Simulation summary

Crystal; Symmetry; System; Method; Result; experiment
Br4HgZn; -; nanosheet, biaxial in-plane strain ε = +1.2%; PBEsol; "⟨d_NN⟩ 2.653 Å; thickness excluding van der Waals radii 3.047 Å; minimum distance from Zn to its nearest neighbors 2.604 Å; longest Zn bond length in the first coordination shell 2.653 Å"; -
magnetite (Fe3O4); Fd-3m; +2% uniaxial strain along [001], other dimensions held; LDA; "DOS near E_F (about ±0.4 eV) 0.531 states/eV per atom; DOS spin polarization near E_F -63.29 %; maximum site-projected spin moment 3.446 μ_B"; unstrained Fe3O4 (Fd-3m): ordered moment = 4 μB (powder, for Fe, 298 K, A (tetrahedral) site, room temperature uncertain)
trigonal tungsten disulfide; P-3m1, #164; external pressure of 3 GPa; rev-vdW-DF2; "theoretical density 8.102 g cm⁻³; ⟨d_NN⟩ 2.420 Å; closest interatomic contact involving tungsten 2.420 Å"; WS2 (2H, P63/mmc) at ambient pressure: density = 7.732 g/cm³ (calculated from X-ray cell)
orthorhombic Al8BaSr; Cmmm, #65; +1.6% [100] uniaxial strain, lateral dimensions fixed; SevenNet-0 (machine-learned potential); "strain energy E_s 1.012 meV atom⁻¹; uniaxial stress (tension positive) 0.867 GPa"; -